DFT results

At the r²SCAN level, a Ru dopant on a Ba site in rhombohedral BaTiO3 in R3m (remark: this charge state isn't settled) shows a net atomic charge of Ru from Bader analysis, defect charge state +6 of 2.13 e.